DFT results

- splitting of surface-bound CuCl into adsorbed copper and chlorine atoms on Cu(111): optB88-vdW//rev-vdW-DF2 (remark: the same calculation in rev-vdW-DF2 missed its lab check; it probably has a faster way to split) transition-state energy relative to the adsorbed reactant 0.18 eV, E_TS − E(gas-phase reactant) -2.28 eV
- amorphous oxide with a metal composition of In:Ga:Zn = 5:1:6, O atom (bonded to 2 In, 1 Ga and 1 Zn at 1.84 to 2.47 Å), quenched sample no. 4, free of defects: r2SCAN (remark: such values missed their lab check; a learned potential made the glass) electric quadrupole coupling constant C_Q of the O-17 nucleus 3.06 MHz, quadrupolar asymmetry 0.74